First-principles data

## CuHo2O14S2Te2 [P-1, #2]
r²SCAN results
μ_net without 4f moments: 0.00 μB per formula unit

## NiO4Pr2 [Cmce, #64]
r2SCAN+U results
μ_net without 4f moments: 0.00 μB per formula unit

## Nd2Tl [P63/mmc]
r²SCAN results
μ_net without 4f moments: 1.04 μB per formula unit
non-4f contribution to the magnetisation: 0.13 T
degree of spin polarisation at the Fermi energy in per cent (4f moments omitted): 62

## Sm2Fe3Si5 [P4/mnc]
r²SCAN results
μ_net without 4f moments: 0.00 μB per formula unit

## CoNdSb2 [P4/nmm, #129]
r²SCAN results
μ_net without 4f moments: 0.00 μB per formula unit

## B4Ho2NiO10 [P21/c, #14]
r2SCAN+U results
μ_net without 4f moments: 2 μB per formula unit
non-4f contribution to the magnetisation: 0.15 T

## Cs2Pm2PuS6 [C2/m, #12]
r2SCAN+rVV10 results
μ_net without 4f moments: 0.00 μB per formula unit

## CuGe4O12Tb2 [P-1, #2]
r2SCAN+U results
μ_net without 4f moments: 1 μB per formula unit
non-4f contribution to the magnetisation: 0.046 T

## CrSe6Tb3 [Pnnm, #58]
r²SCAN results
μ_net without 4f moments: 3 μB per formula unit
non-4f contribution to the magnetisation: 0.15 T

## Fe6Sn6Tm [P6/mmm, #191]
r²SCAN results
μ_net without 4f moments: 0.00 μB per formula unit

## O22Pr4Si4V5 [P-1, #2]
r2SCAN+U results
μ_net without 4f moments: 9 μB per formula unit
non-4f contribution to the magnetisation: 0.25 T

## Cs3S6Tb2U [C2/m, #12]
r2SCAN+rVV10 results
μ_net without 4f moments: 3 μB per formula unit
non-4f contribution to the magnetisation: 0.099 T
degree of spin polarisation at the Fermi energy in per cent (4f moments omitted): 86

## Pr5Si3 [I4/mcm, #140]
r²SCAN results
μ_net without 4f moments: 0.95 μB per formula unit
non-4f contribution to the magnetisation: 0.050 T
degree of spin polarisation at the Fermi energy in per cent (4f moments omitted): 39

## Cu3HoO8Pb2Sr2 [P21/c, #14]
r²SCAN results
μ_net without 4f moments: 0.00 μB per formula unit

## Mn2O12Tb5 [C2/m, #12]
r2SCAN+U results
remark: 4f levels left out
μ_net without 4f moments: 5 μB per formula unit
non-4f contribution to the magnetisation: 0.24 T
degree of spin polarisation at the Fermi energy in per cent (4f moments omitted): 98

## CrGe3Nd [P63/mmc, #194]
r²SCAN results
μ_net without 4f moments: 0.00 μB per formula unit